Simulation summary

C2FeY2(001) slab [C2/m], 5.6 Å film | r2SCAN (remark: doubtful: the cell isn't fully relaxed) | workfunction 2.20 eV
K3NiO2(100) slab [P42/mnm], 12.0 Å film | HSE06 | max. atomic spin moment m_s 0.936 Bohr magnetons
Cs2IrCl4Br2 [I4/mmm] | LDA (remark: doubtful: it includes the strain energy of another functional's geometry) | E_f -1.38 eV per atom
AlOZr6 [R-3], neutral Al monovacancy, 32-atom cell | r2SCAN | average outward movement of the atoms coordinating the defect site 0.086 Å | largest displacement of a host atom 0.160 Å
NbRuP [Pnma], (010) surface, 7.4 Å film | r2SCAN+SOC | calculated bandgap energy 0.00 eV
AuPdScZn(110) slab [F-43m], 13.5 Å film | HSE06 | workfunction 4.04 eV
AlMoTiW [F-43m] | r2SCAN+SOC | E_f -0.15 eV per atom
Nb3S4 [P63/m], substitutional Gd impurity at the Nb site, 1 in 12 | BEEF-vdW (remark: doubtful: it includes the strain energy of another functional's geometry) | substitutional energy -1.04 eV
α-As2Te3 [C2/m] | HSE06 | calculated maximum bandgap in the neighbourhood of the Fermi energy 0.828 eV | calculated HOMO-LUMO gap 0.828 eV; vs measured: band gap 1.0 eV (monoclinic, 0 K)
Rb4SSe(11-20) slab [R-3m], 11.0 Å film | LAK | IP 3.45 eV
MoNiP [P-62m] | MACE-MPA-0 (machine-learned potential) | E_f -0.59 eV per atom
Ti3Nb3Ir2 [Pmm2], neutral Ir vacancy (site 1 of 2), 32-atom cell, from the pure elements | optB88-vdW (remark: doubtful: it includes the strain energy of another functional's geometry) | E_f 5.02 eV